Crystal  Space group  System  Theory  Remark  E_form of the lowest-energy stoichiometric antisite pair [eV]
monoclinic AgO6ReSr2  P21/c, no. 14  elements: metals  r2SCAN  -  0.74
rhombohedral Ca4Fe14O25  R32, no. 155  elements: metals  r2SCAN+U  -  0.45
monoclinic RuSn2Te2  P21, no. 4  elements: metals  r2SCAN+rVV10  -  0.94
cubic InRu2Ta  Fm-3m, no. 225  elements: metals  r2SCAN  -  0.66
orthorhombic GaNa3P2  Ibam, no. 72  elements: metals  r2SCAN  -  1.40
RaSmCdPSe2  Cmcm  elements: metals  r2SCAN  -  2.29
orthorhombic Ag3S4V  Pmn21, no. 31  -  r2SCAN+rVV10  -  2.93
orthorhombic Ga3ScY  Cmcm, no. 63  -  r2SCAN  -  0.57
tetragonal CuSiTi  P4/nmm, no. 129  elements: metals  LDA  -  1.74
monoclinic Cu2HgIn2S5  Cm, no. 8  -  r2SCAN  -  0.07
cubic Fe7Ge8Ni8  F-43m, no. 216  elements: metals  r2SCAN  -  1.20
epsilon-Cu15Si4  -  -  r2SCAN  -  0.95
KPt2Te3  R-3m  elements: metals  r2SCAN+rVV10  -  2.80
tetragonal AsKZn  P4/nmm, no. 129  elements: metals  r2SCAN+rVV10  -  3.41
orthorhombic BaIrSb2  Cmcm, no. 63  elements: metals  r2SCAN+rVV10  -  1.08
tetragonal Ag2AsRbS4  I-42m, no. 121  elements: metals  r2SCAN  -  1.09
ullmannite-type IrSbSe  -  elements: metals  r2SCAN+rVV10  -  5.50
Ni6Pt5  P1  -  r2SCAN  -  -0.14
rhombohedral CdO3Po  R-3, no. 148  elements: metals  r2SCAN  -  -0.05
orthorhombic ordered CuNbSe1.5S0.5  P212121, no. 19  elements: metals  r2SCAN+rVV10  -  4.56
orthorhombic GeOsS  P212121, no. 19  -  r2SCAN+rVV10  -  5.48
tetragonal B2FeMo2  P4/mbm, no. 127  -  r2SCAN  -  1.57
rhombohedral Ca2IrSi  R3m, no. 160  -  r2SCAN+rVV10  -  1.36
trigonal RhSb3Y3  P3m1, no. 156  elements: metals  r2SCAN  another defect is cheaper  3.43
orthorhombic Al2GeMn  Cmcm, no. 63  -  r2SCAN  -  0.44
tetragonal BaNaO6TaZr  P4/nmm, no. 129  elements: metals  r2SCAN  -  0.13
tetragonal Al4Ba  I4/mmm, no. 139  -  r2SCAN  another defect is cheaper  4.18
orthorhombic FeGeTa  Pnma, no. 62  elements: metals  r2SCAN  -  1.54
CoFeN  P4mm  elements: metals  r2SCAN  -  0.21
orthorhombic Cu2GeS3  Imm2, no. 44  elements: metals  r2SCAN  -  1.58
trigonal Co3Fe2Si  P-3m1, no. 164  elements: metals  r2SCAN  -  0.32
orthorhombic BaSi  P212121, no. 19  elements: metals  r2SCAN  -  2.78